First-principles data

tetragonal rubidium rhodium oxide (Rb₃RhO₄) [I4/mmm, No. 139]; MACE-MPA-0 (machine-learned potential); min. optical phonon freq. at Γ (imag. as negative): -38.73 cm⁻¹